DFT results

Formula & Space group & System & Theory & Remark & Result \\
\hline
Ti₂WSn & Cmcm, #63 & +1.5% shear deformation between [010] and [001] & PET-OMat-S (machine-learned potential) & - & E_strain 0.662 meV atom⁻¹; τ_shear 0.814 GPa \\
In₅GaAs₂Sb₄ & Cm, #8 & biaxial ε_∥ = +0.5%, (010) plane & optPBE-vdW & - & E_strain 0.389 meV atom⁻¹; mean in-plane stress (negative in compression) 0.393 GPa \\
Ge₃As₂Sb & C2/m, #12 & under biaxial strain of +3% in the (001) plane, other dimensions fixed & r²SCAN+D3(BJ) & - & E_strain 14.74 meV atom⁻¹; mean in-plane stress (negative in compression) 3.066 GPa \\
GaAl5SbAs5 & Pmm2 & +1.5% shear strain between [100] and [010] & GFN1-xTB (tight binding) & - & E_strain 0.285 meV atom⁻¹; τ_shear 0.266 GPa \\
Ir3Al & I4/mcm & +1% biaxial strain in the (001) plane & PET-MAD-S 1.6 (machine-learned potential) & - & E_strain 4.094 meV atom⁻¹; mean in-plane stress (negative in compression) 4.540 GPa \\
antiperovskite Sr₃GeO & Pnma, #62 & -2.4% [010] uniaxial strain & PET-OMat-S+D3(BJ) (machine-learned potential) & - & E_strain 3.469 meV atom⁻¹; uniaxial normal stress (compression negative) -1.940 GPa \\
Ga₂AlAs₃ & I-4m2, #119 & biaxial ε_∥ = -2.4%, (001) plane & PET-OMat-S (machine-learned potential) & - & E_strain 9.145 meV atom⁻¹; mean in-plane stress (negative in compression) -2.666 GPa \\
W₂VSe₄Te₂ & P3m1, #156 & biaxial ε_∥ = -2%, (0001) plane & rVV10 & doubtful & E_strain 9.200 meV atom⁻¹ \\
Zn₆S₃Se₂Te & R3m, #160 & +3% shear deformation between [0001] and [1-100] & PET-OMat-S (machine-learned potential) & - & E_strain 1.518 meV atom⁻¹; τ_shear 0.709 GPa \\
Li3N & P6/mmm & +1% biaxial strain in the (0001) plane & GGA-PBEsol & - & E_strain 1.035 meV atom⁻¹; mean in-plane stress (negative in compression) 1.492 GPa \\
zinc telluride (ZnTe) & P6₄22, #181 & biaxial ε_∥ = -2.4%, (11-20) plane & Stillinger-Weber (force field) & doubtful: it relaxed to a cell whose proportions differ from the given one's by over 8% & E_strain 8.167 meV atom⁻¹; mean in-plane stress (negative in compression) -2.325 GPa \\
FePt₃ & I4/mmm, #139 & biaxial ε_∥ = +0.75%, (001) plane & HSE12s & doubtful & E_strain 1.454 meV atom⁻¹; mean in-plane stress (negative in compression) 2.111 GPa \\
Mg₂Fe₂Ge₂N & C2/m, #12 & biaxial ε_∥ = +1%, (010) plane & PET-MAD-S 1.6 (machine-learned potential) & - & E_strain 1.052 meV atom⁻¹; mean in-plane stress (negative in compression) 1.246 GPa \\
In3GaAsSb3 & R3m & -0.8% biaxial strain in the (10-10) plane & BEEF-vdW & - & E_strain 1.012 meV atom⁻¹; mean in-plane stress (negative in compression) -0.586 GPa \\
Rb₂SiSb₂ & Ibam, #72 & biaxial ε_∥ = +0.5%, (010) plane & r²SCAN & - & E_strain 0.280 meV atom⁻¹; mean in-plane stress (negative in compression) 0.228 GPa \\
cubic tungsten(VI) oxide & - & +3% shear deformation between [110] and [001] & r²SCAN & - & E_strain 2.864 meV atom⁻¹; τ_shear 2.207 GPa \\
alpha-GeTe & R3m & +4.5% shear strain between [1-100] and [11-20] & OFR2 & - & E_strain 7.404 meV atom⁻¹; τ_shear 1.898 GPa \\
Ba₂AlGaSn₂H₂ & P3m1, #156 & uniaxial ε_[0001] = +2.25%, ε_⊥ = 0 & PET-OMAD-S (machine-learned potential) & - & E_strain 1.615 meV atom⁻¹; uniaxial normal stress (compression negative) 0.970 GPa \\
In₂Ga₅P₆Sb & R3m, #160 & biaxial ε_∥ = +2.25%, (0001) plane & PET-OMAD-S (machine-learned potential) & - & E_strain 9.741 meV atom⁻¹; mean in-plane stress (negative in compression) 2.974 GPa \\
AgZnGaSe₃ & Cm, #8 & +1% [010] uniaxial strain & MACE-MPA-0 (machine-learned potential) & - & E_strain 0.379 meV atom⁻¹; uniaxial normal stress (compression negative) 0.480 GPa \\
Al₄N₂AsSb & Pmm2, #25 & biaxial ε_∥ = +2%, (100) plane & GGA-PBEsol & doubtful: the k-mesh, or the interpolation on it, may be too coarse & E_strain 2.342 meV atom⁻¹; mean in-plane stress (negative in compression) 0.068 GPa \\
Ba₃Mg₂Cu₂Bi₄ & P-3m1, #164 & under biaxial strain of +2% in the (0001) plane, other dimensions fixed & GGA-PBEsol & - & E_strain 7.533 meV atom⁻¹; mean in-plane stress (negative in compression) 1.953 GPa \\
wollastonite-type calcium metagermanate & - & biaxial ε_∥ = +2.4%, (001) plane & r²SCAN & - & E_strain 8.106 meV atom⁻¹; mean in-plane stress (negative in compression) 3.870 GPa \\
hexagonal gadolinia & P-3m1, #164 & biaxial ε_∥ = +1%, (10-10) plane & MACE-MPA-0 (machine-learned potential) & - & E_strain 0.824 meV atom⁻¹; mean in-plane stress (negative in compression) 0.928 GPa \\